1. strontium yttrium niobium oxide (Sr2YNbO6) (Pn-3): r2SCAN shifted to the HSE06 gap long-wavelength index of refraction 2.00, high-frequency dielectric constant 4.01, 589 nm refractive index 2.05, Abbe number (νd) 31, E_onset (direct absorption, α = 1/μm) 5.00 eV, calculated blueshift of the absorption onset from the bandgap 0.24 eV
2. Lu2O2(CO3) (Fmm2): r2SCAN shifted to the HSE06 gap long-wavelength index of refraction 1.87, high-frequency dielectric constant 3.49, 589 nm refractive index 1.89, long-wavelength Δn 0.095, optical birefringence at 589 nm 0.100, Abbe number (νd) 57
3. CsCm2Br6 (P-31m): r2SCAN+rVV10 shifted to the HSE06 gap long-wavelength index of refraction 2.23, high-frequency dielectric constant 4.97, 589 nm refractive index 1.80, long-wavelength Δn 1.086, optical birefringence at 589 nm 0.256, E_onset (direct absorption, α = 1/μm) 0.69 eV
4. PaO2F (P3m1): r2SCAN shifted to the HSE06 gap long-wavelength index of refraction 2.03, high-frequency dielectric constant 4.11, 589 nm refractive index 2.08, long-wavelength Δn 0.179, optical birefringence at 589 nm 0.187, Abbe number (νd) 29
5. gadolinium plutonium oxide (Gd2PuO6) (Immm): r2SCAN shifted to the HSE06 gap long-wavelength index of refraction 2.56, high-frequency dielectric constant 6.58, 589 nm refractive index 3.04, long-wavelength Δn 0.148, optical birefringence at 589 nm 0.701, E_onset (direct absorption, α = 1/μm) 1.66 eV
6. CoGaCr2O6 (R3): r2SCAN+U shifted to the HSE06 gap long-wavelength index of refraction 2.26, high-frequency dielectric constant 5.11, 589 nm refractive index 2.35, long-wavelength Δn 0.012, optical birefringence at 589 nm 0.018, Abbe number (νd) 18
7. sodium silver fluoride (NaAg3F6) (Amm2): r2SCAN shifted to the HSE06 gap long-wavelength index of refraction 2.94, high-frequency dielectric constant 8.67, long-wavelength Δn 1.791, optical birefringence at 589 nm 0.277, E_onset (direct absorption, α = 1/μm) 0.77 eV, calculated blueshift of the absorption onset from the bandgap 0.23 eV
8. CaTi3(BO3)4 (C2): r2SCAN+U shifted to the HSE06 gap long-wavelength index of refraction 1.96, high-frequency dielectric constant 3.86, 589 nm refractive index 1.84, long-wavelength Δn 0.073, optical birefringence at 589 nm 0.194, E_onset (direct absorption, α = 1/μm) 1.57 eV
9. ScVO4 (C2/m): r2SCAN shifted to the HSE06 gap long-wavelength index of refraction 2.18, high-frequency dielectric constant 4.75, 589 nm refractive index 2.28, long-wavelength Δn 0.158, optical birefringence at 589 nm 0.211, Abbe number (νd) 16
10. barium manganese oxide (BaMn2O3) (Immm): r2SCAN+U shifted to the HSE06 gap long-wavelength index of refraction 2.04, high-frequency dielectric constant 4.17, 589 nm refractive index 2.10, long-wavelength Δn 0.036, optical birefringence at 589 nm 0.039, Abbe number (νd) 24
11. BaSr3Si2 (Pmc21): r2SCAN shifted to the HSE06 gap long-wavelength index of refraction 3.64, high-frequency dielectric constant 13.3, 589 nm refractive index 4.08, long-wavelength Δn 0.112, optical birefringence at 589 nm 0.445, E_onset (direct absorption, α = 1/μm) 0.57 eV
12. cobalt chromium tungsten oxide (CoCrWO6) (P42nm): r2SCAN+U shifted to the HSE06 gap long-wavelength index of refraction 2.50, high-frequency dielectric constant 6.27, 589 nm refractive index 2.68, long-wavelength Δn 0.144, optical birefringence at 589 nm 0.157, E_onset (direct absorption, α = 1/μm) 2.50 eV
13. GeV2Br6 (C2/m): r2SCAN+U+rVV10 shifted to the HSE06 gap long-wavelength index of refraction 2.14, high-frequency dielectric constant 4.60, 589 nm refractive index 2.23, long-wavelength Δn 0.091, optical birefringence at 589 nm 0.105, Abbe number (νd) 17
14. C4H4BrN2O3Rb (P21/c): r2SCAN+rVV10 shifted to the HSE06 gap long-wavelength index of refraction 1.68, high-frequency dielectric constant 2.83, 589 nm refractive index 1.71, long-wavelength Δn 0.215, optical birefringence at 589 nm 0.230, Abbe number (νd) 35
15. strontium lanthanum vanadium oxide (SrLaVO4) (Cc): r2SCAN+U shifted to the HSE06 gap long-wavelength index of refraction 2.18, high-frequency dielectric constant 4.77, 589 nm refractive index 2.37, long-wavelength Δn 0.332, optical birefringence at 589 nm 0.675, E_onset (direct absorption, α = 1/μm) 2.76 eV
16. CuUO4 (P21/c): r2SCAN shifted to the HSE06 gap long-wavelength index of refraction 2.22, high-frequency dielectric constant 4.92, 589 nm refractive index 2.31, long-wavelength Δn 0.216, optical birefringence at 589 nm 0.243, Abbe number (νd) 17